{"formula": "Bi2MgSn", "sg": "#59", "xc": "r2SCAN", "density of states within about 0.2 eV of the Fermi level [states/eV per atom]": 0.343}
{"formula": "FeMn2Ni8Pt", "sg": "#8", "xc": "PBEsol", "net moment [μB/atom]": 1.20}